Computed values

tungsten impurity at a Σ13 (431)/[1̄11] symmetric tilt grain boundary in face-centered cubic copper, with 1.02 solute atoms per square nanometre
functional: DFT-r2SCAN
remark: this method missed its lab check
segregation energy at the most stable site, relative to the most stable site in bulk Cu (negative = bound): -0.47 eV